DFT results

| Formula | Symmetry | System | Theory | Result |
|---|---|---|---|---|
| NiSi2 | Fm-3m | Be migration by the vacancy mechanism, on Si's site, paired with a vacancy of Si | r2SCAN meta-GGA | beryllium Bader net charge in the minimum-energy state 1.57 e; Be magnetic moment in the lowest-energy configuration 0 μB; ground-state relaxation volume -16.0 Å³; shortest Be-Ni distance in the lowest-energy state 2.36 Å; shortest Be-Si distance in the lowest-energy state 2.61 Å |
| WC | P-6m2 | Be migration by the interstitial mechanism | r2SCAN meta-GGA | QTAIM (Bader) net atomic charge of Be at the saddle point 1.47 e; local magnetic moment on Be in the transition state 0 μB; saddle-point relaxation volume 8.2 Å³; shortest Be-C interatomic distance at the saddle point 1.69 Å; shortest Be-W interatomic distance at the saddle point 2.15 Å |
| Ta<sub>4</sub>N<sub>5</sub> | I4/m, no. 87 | beryllium hopping between interstitial positions | r2SCAN meta-GGA | QTAIM (Bader) net atomic charge of Be at the saddle point 1.74 e; local magnetic moment on Be in the transition state 0 μB; saddle-point relaxation volume 10.0 Å³; shortest Be-N interatomic distance at the saddle point 1.70 Å |
| 4H-carborundum | P6<sub>3</sub>mc, no. 186 | beryllium–boron complex (Be<sub>Si</sub>–B<sub>C</sub>), 4H polytype, charge -1, on the C site with 4 Si at 1.89 Å and the Si site with 4 C at 1.89 to 1.90 Å, atom: Be with 3 C at 1.80 Å, part of the defect | r2SCAN meta-GGA | net Bader charge on Be in the ground state 1.62 e |
| wurtzite AlN | P63mc | Be on Al's site next to Si on Al's site, charge 0, atom: Be with 4 N at 1.79 to 2.01 Å, part of the defect | r2SCAN meta-GGA | net Bader charge on Be in the ground state 1.70 e |
| Ti2CN | I41/amd | Be on N's site, an ordered alloy | r2SCAN meta-GGA | Bader charge on Be -0.63 e; Be magnetic moment 0 μB; relaxation volume 6.0 Å³; minimum Be-Ti distance 2.23 Å |
| ruthenium monoaluminide | Pm-3m, no. 221 | beryllium diffusion by exchange with a vacancy, Ru-site substitutional–vacancy pair, vacancy also on the Ru site | r2SCAN meta-GGA | beryllium Bader net charge in the minimum-energy state 0.64 e; Be magnetic moment in the lowest-energy configuration 0 μB; ground-state relaxation volume -2.6 Å³; shortest Be-Al distance in the lowest-energy state 2.56 Å; shortest Be-Ru distance in the lowest-energy state 2.69 Å |
| zirconium boride | P6/mmm, no. 191 | beryllium diffusion by exchange with a vacancy, Zr-site substitutional–vacancy pair, vacancy also on the Zr site | r2SCAN meta-GGA | beryllium Bader net charge in the minimum-energy state 1.60 e; Be magnetic moment in the lowest-energy configuration 0 μB; ground-state relaxation volume -6.0 Å³; shortest Be-B distance in the lowest-energy state 1.96 Å |
| molybdenum hemicarbide | Pbcn, no. 60 | beryllium diffusion by exchange with a vacancy, on the Mo site, paired with a V_Mo, axes a < c < b | r2SCAN meta-GGA | beryllium Bader net charge in the minimum-energy state 1.61 e; Be magnetic moment in the lowest-energy configuration 0 μB; ground-state relaxation volume -8.8 Å³; shortest Be-C distance in the lowest-energy state 1.92 Å |
| wurtzite gallium mononitride | - | beryllium–boron complex (Be<sub>i</sub>–B<sub>Ga</sub>), charge +2, atom: Be with 4 N at 1.64 to 1.86 Å, 1 B at 1.89 Å and 3 Ga at 2.30 to 2.46 Å, part of the defect | r2SCAN meta-GGA | net Bader charge on Be in the ground state 1.69 e |